Simulation summary

Task: estimate the HSE06 result for defect complex V_O + 2 F near the heterointerface of an amorphous SiO2 film on amorphous InGaZnO4 (0.3 Å from interface 1 on the amorphous SiO2 side) (remark: one site in one model; not checked against measurements).
Answer: binding energy (positive if bound) relative to 2 free F atoms (charge +1 before and after) 7.98 eV and binding energy (positive if bound) relative to 2 free F atoms (charge 0 before and after) 9.60 eV